{"compound": "MgHfN2", "space_group": "R-3m", "system": "at 2.5 GPa", "method": "r2SCAN", "length of lattice vector a [angstrom]": 3.161, "cell length c [angstrom]": 15.23, "density [g/cm³]": 8.721, "avg. NN distance rNN [angstrom]": 2.206, "distance from hafnium to the closest atom in its first coordination shell [angstrom]": 2.188, "longest Hf bond length in the first coordination shell [angstrom]": 2.188}
{"compound": "Ca2AuAs", "space_group": "R3m", "method": "MACE-MPA-0 (machine-learned potential)", "remark": "without LO-TO splitting", "maximum zone-center phonon frequency (no LO-TO splitting) [cm⁻¹]": 212}
{"compound": "Sr3Mn2O8", "space_group": "R-3m", "method": "r2SCAN+rVV10", "net spin moment [μB/atom]": 0.31}
{"compound": "Fe3Ge", "space_group": "Pm-3n", "measured": "Fe3Ge (Ni3Sn type, P63/mmc): saturation moment per atom = 1.43 μB", "method": "PBEsol+SOC", "net spin moment [μB/atom]": 1.78}
{"compound": "YHCl2", "space_group": "P63/mmc", "method": "r2SCAN+D3(BJ)", "bulk modulus K [GPa]": 31}
{"compound": "PtTe5", "space_group": "Cmmm", "system": "at 1.5 GPa", "method": "HSE06", "density of electronic states g(E) within roughly 0.2 eV on either side of the Fermi level [states/eV per atom]": 0.238}
{"compound": "rock-salt ZrC", "space_group": "Fm-3m", "system": "+2% uniaxial strain along [111]", "measured": "unstrained ZrC (Fm-3m): zone-centre TO phonon = 13 THz, or 434 cm⁻¹ (zone-centre optical mode, TO and LO not distinguished)", "method": "CHGNet 0.3.0 (machine-learned potential)", "remark": "without LO-TO splitting", "maximum zone-center phonon frequency (no LO-TO splitting) [cm⁻¹]": 251}
{"compound": "MgZn4Te2Se3", "space_group": "Cm", "method": "PBEsol", "remark": "doubtful", "mean electronic dielectric constant ε∞": 7.482, "n∞ (orientational average)": 2.735}
{"compound": "ScSeF", "space_group": "P63/mmc", "method": "PBEsol", "me* [m_e]": 0.32}
{"compound": "RbF2", "space_group": "I4/mmm", "system": "+1% strain applied along the [100] axis", "method": "HSE06", "remark": "without LO-TO splitting", "maximum zone-center phonon frequency (no LO-TO splitting) [cm⁻¹]": 430}
{"compound": "cubic zirconium trialuminide", "system": "pressure: 6 GPa", "method": "HSE06", "remark": "without LO-TO splitting", "maximum zone-center phonon frequency (no LO-TO splitting) [cm⁻¹]": 358}
{"compound": "CuAu-ordered GaAlAs2", "method": "r2SCAN", "cell volume per atom [A^3/atom]": 22.9}
{"compound": "Ta8In", "space_group": "I4/mmm", "system": "on the lattice of Ta8Al", "method": "r2SCAN", "lowest optical phonon frequency at Γ (imaginary shown as negative) [cm⁻¹]": 76.51}
{"compound": "rutile tin(IV) oxide", "space_group": "P42/mnm", "system": "biaxially strained by +0.75% in the (100) plane", "measured": "unstrained SnO2 (rutile, P42/mnm): highest zone-centre phonon = 777 cm⁻¹ (single crystal, B2g mode)", "method": "PET-MAD-S 1.6 (machine-learned potential)", "remark": "without LO-TO splitting", "maximum zone-center phonon frequency (no LO-TO splitting) [cm⁻¹]": 753}
{"compound": "Cs2PtCl2Br2", "space_group": "Pmm2", "method": "r2SCAN", "computed band gap [eV]": 2.18}
{"compound": "CaPdAg4", "space_group": "F-43m", "method": "SCAN", "remark": "doubtful: it includes the strain energy of another functional's geometry", "formation enthalpy [eV atom⁻¹]": -0.20}